* non-crystalline Ga-Zn oxide of metal composition Ga:Zn = 1:5, H atom (neighbours Ga at 1.60 Å (which has 3 O), Zn at 2.14 Å (4 O), Zn at 2.25 Å (3 O); nearest O at 2.59 and 2.68 Å) at an O vacancy holding one H (charge 0; as H on metal; the missing O was bonded to 1 Ga and 3 Zn; nearest metals Ga at 1.7 Å, Zn at 2.2 Å, Zn at 2.3 Å, Zn at 2.7 Å and Zn at 3.3 Å): HSE06 on r²SCAN geometries (remark: a learned potential made the glass; it may ionize in a larger cell; this form is never the stable one in HSE06) s contribution to the local spin moment in the PAW sphere 0.002 electrons
* amorphous In-Ga-Zn-O (In:Ga:Zn = 2:1:3), In atom (neighbours O at 2.06, 2.06, 2.08, 2.17 and 2.29 Å; nearest metal Zn at 3.28 Å; 4.36 Å from the defect) at an O vacancy (charge +1; the missing O was bonded to 2 In and 2 Zn; nearest metals Zn at 2.0 Å, In at 2.0 Å, In at 2.4 Å, Zn at 2.8 Å and In at 3.4 Å): r2SCAN (remark: a learned potential made the glass; it may ionize in a larger cell; this form is never the stable one in HSE06) s contribution to the local spin moment in the PAW sphere 0.003 electrons, p-orbital spin population in the atom's PAW sphere 0.000 electrons, d-projected spin population within the atomic PAW sphere 0.000 electrons
* non-crystalline Ga-Zn oxide of metal composition Ga:Zn = 5:1, O atom (neighbours Ga at 1.87 Å (which has 3 O), Ga at 1.89 Å (5 O), Ga at 1.89 Å (5 O); 2.86 Å from the defect) at an O vacancy holding one H (charge 0; as H on metal; the missing O was bonded to 2 Ga and 1 Zn; nearest metals Ga at 1.6 Å, Ga at 1.8 Å, Zn at 2.2 Å, Ga at 2.9 Å and Ga at 3.1 Å): LAK on r²SCAN geometries (remark: a learned potential made the glass; it may ionize in a larger cell; this form is never the stable one in HSE06) s contribution to the local spin moment in the PAW sphere 0.007 electrons, p-orbital spin population in the atom's PAW sphere 0.066 electrons
* a-Ga2O3, Ga atom (neighbours O at 1.83, 1.85, 1.86 and 1.87 Å; nearest metal Ga at 3.09 Å; 4.55 Å from the defect) at an O vacancy (charge +1; the missing O was bonded to 3 Ga; nearest metals Ga at 1.6 Å, Ga at 1.9 Å, Ga at 2.3 Å, Ga at 3.0 Å and Ga at 3.7 Å): r2SCAN (remark: a learned potential made the glass; this form is never the stable one in HSE06) s contribution to the local spin moment in the PAW sphere 0.003 electrons, p-orbital spin population in the atom's PAW sphere 0.003 electrons, d-projected spin population within the atomic PAW sphere 0.002 electrons
* amorphous In-Ga-Zn-O (In:Ga:Zn = 1:3:6), Zn atom (neighbours O at 1.88, 1.88 and 1.90 Å; nearest metal Zn at 2.80 Å; 1.69 Å from the defect) at an O vacancy holding one H (charge 0; as H on metal; the missing O was bonded to 1 Ga and 3 Zn; nearest metals Zn at 1.6 Å, Zn at 1.7 Å, Zn at 1.8 Å, Zn at 3.5 Å and Zn at 3.5 Å): HSE06 on r²SCAN geometries (remark: a learned potential made the glass; this form is never the stable one in HSE06) s contribution to the local spin moment in the PAW sphere -0.001 electrons, p-orbital spin population in the atom's PAW sphere 0.008 electrons, d-projected spin population within the atomic PAW sphere 0.012 electrons
* low-density a-InGaZnO4 (ρ = 5.24 g/cm³), Ga atom (neighbours O at 1.84, 1.87, 1.88 and 1.94 Å; nearest metal Zn at 3.05 Å; 3.89 Å from the defect) at an O vacancy (charge +1; the missing O was bonded to 2 Ga and 1 Zn; nearest metals Ga at 1.8 Å, Ga at 1.8 Å, Zn at 2.1 Å, Zn at 2.9 Å and Zn at 3.6 Å): LAK on r²SCAN geometries (remark: a learned potential made the glass; the structure isn't a minimum in HSE06; this form is never the stable one in HSE06) s contribution to the local spin moment in the PAW sphere 0.004 electrons, p-orbital spin population in the atom's PAW sphere 0.004 electrons, d-projected spin population within the atomic PAW sphere 0.001 electrons
* amorphous In-Ga-Zn-O (In:Ga:Zn = 3:1:1), In atom (neighbours O at 2.07, 2.07, 2.16, 2.19 and 2.37 Å; nearest metal In at 3.31 Å; 2.62 Å from the defect) at an O vacancy (charge +1; the missing O was bonded to 4 In; nearest metals In at 2.1 Å, In at 2.2 Å, In at 2.6 Å, In at 2.6 Å and In at 3.7 Å): LAK on r²SCAN geometries (remark: a learned potential made the glass; it may ionize in a larger cell; this form is never the stable one in HSE06) s contribution to the local spin moment in the PAW sphere 0.004 electrons, p-orbital spin population in the atom's PAW sphere -0.001 electrons, d-projected spin population within the atomic PAW sphere 0.001 electrons
* amorphous In-Ga-Zn-O (In:Ga:Zn = 4:1:1), In atom (neighbours O at 2.15, 2.18, 2.19, 2.23, 2.23 and 2.32 Å; nearest metal Zn at 3.15 Å; 3.06 Å from the defect) at interstitial H (charge 0; as H on metal; nearest metals Zn at 2.0 Å, In at 2.2 Å, Zn at 2.6 Å, In at 2.8 Å and In at 3.1 Å): HSE06 on r²SCAN geometries (remark: a learned potential made the glass; the structure isn't a minimum in HSE06; this form is never the stable one in HSE06) s contribution to the local spin moment in the PAW sphere -0.001 electrons, p-orbital spin population in the atom's PAW sphere -0.001 electrons, d-projected spin population within the atomic PAW sphere 0.000 electrons
* amorphous In-Ga-Zn-O (In:Ga:Zn = 3:2:1), O atom (neighbours In at 2.05 Å (which has 5 O), In at 2.15 Å (5 O), In at 2.16 Å (6 O); 3.01 Å from the defect) at an O vacancy (charge +1; the missing O was bonded to 2 In and 1 Ga; nearest metals In at 1.8 Å, In at 2.1 Å, Ga at 2.3 Å, In at 3.0 Å and Ga at 3.4 Å): r2SCAN (remark: a learned potential made the glass; it may ionize in a larger cell; this form is never the stable one in HSE06) s contribution to the local spin moment in the PAW sphere 0.006 electrons, p-orbital spin population in the atom's PAW sphere 0.029 electrons
* amorphous In-Ga-Zn oxide (In:Ga:Zn = 10:1:1), O atom (neighbours In at 2.22 Å (which has 4 O), In at 2.23 Å (5 O), In at 2.28 Å (5 O), In at 2.48 Å (6 O); 2.76 Å from the defect) at an O vacancy holding one H (charge 0; as H on metal; the missing O was bonded to 4 In; nearest metals In at 1.9 Å, In at 2.3 Å, Zn at 2.6 Å, In at 2.8 Å and In at 2.9 Å): r2SCAN (remark: a learned potential made the glass; it may ionize in a larger cell; this form is never the stable one in HSE06) s contribution to the local spin moment in the PAW sphere 0.006 electrons, p-orbital spin population in the atom's PAW sphere 0.081 electrons
* amorphous Ga-Zn oxide (Ga:Zn = 1:1), O atom (neighbours Ga at 1.83 Å (which has 3 O), Ga at 1.86 Å (4 O), Zn at 2.18 Å (4 O); 2.8 Å from the defect) at an O vacancy (charge +1; the missing O was bonded to 1 Ga and 2 Zn; nearest metals Zn at 1.7 Å, Ga at 1.9 Å, Zn at 2.1 Å, Ga at 3.1 Å and Ga at 3.4 Å): HSE06 on r²SCAN geometries (remark: a learned potential made the glass; this form is never the stable one in HSE06) s contribution to the local spin moment in the PAW sphere 0.005 electrons, p-orbital spin population in the atom's PAW sphere 0.076 electrons
* non-crystalline In-Zn oxide of metal composition In:Zn = 2:1, H atom (neighbours In at 1.86 Å (which has 4 O), In at 1.92 Å (5 O); nearest O at 2.62 and 2.68 Å; H at 2.18 Å) at an O vacancy holding two H (charge +1; as two H on metals; the missing O was bonded to 2 In and 2 Zn; nearest metals Zn at 2.1 Å, In at 2.3 Å, In at 2.5 Å, In at 3.0 Å and Zn at 3.3 Å): HSE06 on r²SCAN geometries (remark: a learned potential made the glass; the structure isn't a minimum in HSE06; this form is never the stable one in HSE06) s contribution to the local spin moment in the PAW sphere 0.077 electrons
* amorphous In-Ga-Zn oxide (In:Ga:Zn = 5:1:3), In atom (neighbours O at 2.12, 2.19, 2.21, 2.26 and 2.26 Å; nearest metal In at 3.11 Å; 2.02 Å from the defect) with the most spin in its sphere at an O vacancy (charge +1; the missing O was bonded to 4 In; nearest metals In at 2.0 Å, In at 2.0 Å, In at 2.3 Å, In at 3.6 Å and In at 3.7 Å): r2SCAN (remark: a learned potential made the glass; it may ionize in a larger cell; this form is never the stable one in HSE06) s contribution to the local spin moment in the PAW sphere 0.049 electrons, p-orbital spin population in the atom's PAW sphere 0.038 electrons, d-projected spin population within the atomic PAW sphere 0.007 electrons
* amorphous In-Ga-Zn oxide (In:Ga:Zn = 4:2:3), Ga atom (neighbours O at 1.90, 1.91, 1.92, 1.95 and 2.12 Å; nearest metal In at 3.16 Å; 4.94 Å from the defect) at an O vacancy (charge +1; the missing O was bonded to 1 In, 1 Ga and 1 Zn; nearest metals Ga at 1.7 Å, Zn at 1.9 Å, In at 2.1 Å, In at 3.2 Å and Ga at 3.3 Å): LAK on r²SCAN geometries (remark: a learned potential made the glass; this form is never the stable one in HSE06) s contribution to the local spin moment in the PAW sphere 0.002 electrons, p-orbital spin population in the atom's PAW sphere 0.002 electrons, d-projected spin population within the atomic PAW sphere 0.001 electrons
* a-In2O3, O atom (neighbours In at 2.14 Å (which has 5 O), In at 2.14 Å (5 O), In at 2.22 Å (5 O); 2.38 Å from the defect) at an O vacancy (charge +1; the missing O was bonded to 4 In; nearest metals In at 1.9 Å, In at 2.2 Å, In at 2.2 Å, In at 2.7 Å and In at 4.0 Å): HSE06 on r²SCAN geometries (remark: a learned potential made the glass; it may ionize in a larger cell; this form is never the stable one in HSE06) s contribution to the local spin moment in the PAW sphere 0.004 electrons, p-orbital spin population in the atom's PAW sphere 0.039 electrons
* amorphous In-Ga-Zn-O (In:Ga:Zn = 1:2:1), Zn atom (neighbours O at 1.87, 1.95 and 1.96 Å; nearest metal Ga at 2.98 Å; 1.88 Å from the defect) at an O vacancy (charge +1; the missing O was bonded to 2 Ga and 1 Zn; nearest metals Ga at 1.9 Å, Zn at 1.9 Å, Ga at 1.9 Å, Ga at 3.1 Å and Ga at 3.3 Å): HSE06 on r²SCAN geometries (remark: a learned potential made the glass; the structure isn't a minimum in HSE06; this form is never the stable one in HSE06) s contribution to the local spin moment in the PAW sphere 0.010 electrons, p-orbital spin population in the atom's PAW sphere 0.023 electrons, d-projected spin population within the atomic PAW sphere 0.012 electrons
* non-crystalline In-Zn oxide of metal composition In:Zn = 5:1, In atom (neighbours O at 2.09, 2.14, 2.14, 2.14 and 2.15 Å; nearest metal In at 3.13 Å; 5.09 Å from the defect) at an O vacancy (charge +1; the missing O was bonded to 3 In; nearest metals In at 1.9 Å, In at 2.0 Å, In at 2.1 Å, In at 3.5 Å and In at 3.8 Å): HSE06 on r²SCAN geometries (remark: a learned potential made the glass; it may ionize in a larger cell; this form is never the stable one in HSE06) s contribution to the local spin moment in the PAW sphere 0.005 electrons, p-orbital spin population in the atom's PAW sphere 0.001 electrons, d-projected spin population within the atomic PAW sphere 0.000 electrons
* amorphous In-Ga-Zn-O (In:Ga:Zn = 2:3:1), O atom (neighbours Ga at 1.85 Å (which has 4 O), Ga at 1.88 Å (3 O), In at 2.12 Å (5 O); 3.18 Å from the defect) at an O vacancy (charge +1; the missing O was bonded to 2 Ga and 1 Zn; nearest metals Ga at 1.8 Å, Zn at 2.1 Å, Ga at 2.2 Å, Zn at 2.8 Å and Ga at 3.2 Å): r2SCAN (remark: a learned potential made the glass; it may ionize in a larger cell; this form is never the stable one in HSE06) s contribution to the local spin moment in the PAW sphere 0.010 electrons, p-orbital spin population in the atom's PAW sphere 0.038 electrons
* non-crystalline In-Zn oxide of metal composition In:Zn = 1:2, O atom (neighbours Zn at 1.97 Å (which has 4 O), Zn at 2.02 Å (4 O), Zn at 2.03 Å (4 O), In at 2.10 Å (4 O); 3.08 Å from the defect) at an O vacancy (charge +1; the missing O was bonded to 1 In and 3 Zn; nearest metals Zn at 1.7 Å, In at 1.8 Å, Zn at 2.2 Å, Zn at 2.7 Å and In at 3.2 Å): r2SCAN (remark: a learned potential made the glass; it may ionize in a larger cell; this form is never the stable one in HSE06) s contribution to the local spin moment in the PAW sphere 0.007 electrons, p-orbital spin population in the atom's PAW sphere 0.073 electrons
* non-crystalline Ga-Zn oxide of metal composition Ga:Zn = 1:2, Ga atom (neighbours O at 1.82, 1.84, 1.88 and 1.88 Å; nearest metal Ga at 2.83 Å; 4.14 Å from the defect) at an O vacancy (charge +1; the missing O was bonded to 1 Ga and 2 Zn; nearest metals Ga at 1.8 Å, Zn at 2.1 Å, Zn at 2.3 Å, Zn at 3.2 Å and Ga at 3.4 Å): r2SCAN (remark: a learned potential made the glass; it may ionize in a larger cell; this form is never the stable one in HSE06) s contribution to the local spin moment in the PAW sphere 0.005 electrons, p-orbital spin population in the atom's PAW sphere 0.003 electrons, d-projected spin population within the atomic PAW sphere 0.001 electrons
* non-crystalline In-Ga oxide of metal composition In:Ga = 1:2, O atom (neighbours Ga at 1.84 Å (which has 3 O), Ga at 1.89 Å (5 O), Ga at 1.90 Å (4 O); 2.74 Å from the defect) at an O vacancy (charge +1; the missing O was bonded to 2 In and 2 Ga; nearest metals Ga at 1.8 Å, In at 2.1 Å, In at 2.2 Å, Ga at 2.5 Å and Ga at 3.8 Å): LAK on r²SCAN geometries (remark: a learned potential made the glass; this form is never the stable one in HSE06) s contribution to the local spin moment in the PAW sphere 0.007 electrons, p-orbital spin population in the atom's PAW sphere 0.057 electrons
* amorphous In-Ga-Zn oxide (In:Ga:Zn = 1:1:2), O atom (neighbours Zn at 1.87 Å (which has 4 O), In at 2.12 Å (5 O), In at 2.15 Å (6 O), Zn at 2.23 Å (5 O); 2.39 Å from the defect) at interstitial H (charge 0; as H on metal; nearest metals Zn at 1.8 Å, Ga at 2.7 Å, Zn at 2.9 Å, In at 2.9 Å and In at 3.2 Å): HSE06 on r²SCAN geometries (remark: a learned potential made the glass; the structure isn't a minimum in HSE06; this form is never the stable one in HSE06) s contribution to the local spin moment in the PAW sphere 0.006 electrons, p-orbital spin population in the atom's PAW sphere 0.065 electrons
* amorphous In-Ga-Zn-O (In:Ga:Zn = 5:1:6), Zn atom (neighbours O at 1.92, 1.93 and 2.04 Å; nearest metal In at 2.88 Å; 1.83 Å from the defect) at an O vacancy (charge +1; the missing O was bonded to 3 In and 1 Zn; nearest metals Zn at 1.8 Å, In at 2.3 Å, In at 2.5 Å, In at 2.8 Å and In at 2.9 Å): r2SCAN (remark: a learned potential made the glass; it may ionize in a larger cell; this form is never the stable one in HSE06) s contribution to the local spin moment in the PAW sphere 0.046 electrons, p-orbital spin population in the atom's PAW sphere 0.040 electrons, d-projected spin population within the atomic PAW sphere 0.003 electrons
* amorphous In-Ga oxide (In:Ga = 1:5), H atom (neighbours Ga at 1.57 Å (which has 3 O); nearest O at 2.66 and 2.73 Å) at an O vacancy holding one H (charge 0; as H on metal; the missing O was bonded to 1 In and 2 Ga; nearest metals Ga at 1.9 Å, In at 2.1 Å, Ga at 2.1 Å, Ga at 3.1 Å and Ga at 3.6 Å): LAK on r²SCAN geometries (remark: a learned potential made the glass; this form is never the stable one in HSE06) s contribution to the local spin moment in the PAW sphere 0.016 electrons